DFT results

Within r²SCAN, Ag3Cu5 (P4mm) is found to have an a-axis lattice constant of 2.787 Å and a c of 14.07 Å.

The (001) surface of KZrF5 (Immm) (4.6 Å film) was studied in HSE, where its VBM depth below vacuum equals 10.6 eV.

Within HSEsol, a (110) film of LaY4Au5 (about 10 Å thick, with Ni for the outermost Au) is found to have a work function φ of 2.9 eV.

AgBS2 (I-42d, no. 122) was studied in HLE17, where its electron effective mass equals 0.46 m_e.

MnCdAl4O8 (F-43m) was studied in HSE, where its net magnetic moment μ equals 0.4 μB per atom.

MgY2 (P4/mmm, no. 123) was studied in PET-MAD-S 1.6 (machine-learned potential), where its atomic volume equals 30 Å3/atom.

Within N12, ordered Sn0.5Ge0.5Se2 (C2/c, no. 15) (remark: doubtful: the gap is so narrow that the bands may be inverted) is found to have an electron effective mass of 0.35 m_e.

Within optB88-vdW, TaVB4(11-20) surface (P6/mmm, no. 191) (7.6 Å thick) is found to have a D(E) averaged from about 0.2 eV below to about 0.2 eV above EF of 0.311 states/eV per atom.

CaO2 (Immm, no. 71) was studied in HSEsol, where its theoretical band-gap energy equals 4.1 eV.

The neutral hafnium vacancy in Ba3YHf2O9 (P-3m1, no. 164) (30-atom simulation cell) was studied in GGA-PBEsol, where its D(E) averaged from about 0.4 eV below to about 0.4 eV above EF equals 0.974 states/eV per atom.

CoRu3GeSi3 (R3, no. 146) was studied in r²SCAN, where its D(E) averaged from about 0.4 eV below to about 0.4 eV above EF equals 0.416 states/eV per atom, its spin polarization around the Fermi energy equals 36.54 % and its max. atomic spin moment ms equals 1.087 μB.

The neutral selenium vacancy (6-fold site) in HfSe5 (Cmcm, no. 63) (Hf-rich limit, 36-atom supercell) was studied in rev-vdW-DF2, where its ΔEf equals 0.7 eV.

Within HISS+SOC, a (010) thin film of ScAlO3 (ca. 8 Å thick, in the ordered crystal's own setting) is found to have a conduction band minimum below the vacuum level of 1.3 eV.

Within rVV10, Pt2Ni(001) surface (I4/mmm, no. 139) (5.5 Å thick) is found to have a work function φ of 5.7 eV.

Within GGA-PBEsol, Ti4Nb3C3N4 (I4mm, no. 107) is found to have a D(E) averaged from about 0.4 eV below to about 0.4 eV above EF of 0.390 states/eV per atom.

Aluminum replacing zinc (site 1 of 3) in Mg3Zn3S4Se2 (Cm, no. 8) (11.1% Al doping) was studied in r²SCAN (remark: doubtful), where its M_tot per cell equals 0.498 μB and its max. atomic spin moment ms equals 0.044 μB.